Task: estimate the r²SCAN + T-matrix and Boltzmann transport result for Pd on C's site in C (space group Fd-3m) (charge -1, 3 unpaired electrons, no free-carrier scattering, 1e20 defects/cm³) (remark: this method missed its lab check on dopants that give free carriers; leaves out scattering by the defect's spin or reorientation).
Answer: lattice thermal conductivity at 300 K (with only the defect's mass change) 539 W/(m K) and lattice thermal conductivity at 300 K (with only the defect's force-constant change) 834 W/(m K)

Q: What does HSE06 (partly with r²SCAN force constants) + T-matrix and Boltzmann transport give for Ni on Sn's site in rutile SnO2 (space group P42/mnm) (neutral, 1e20 defects/cm³) (remark: the same calculation in r2SCAN missed its lab check)?
A: The lattice thermal conductivity at 300 K (perpendicular to c) is 35.0 W/(m K) and the lattice thermal conductivity at 300 K (along c) is 49.8 W/(m K).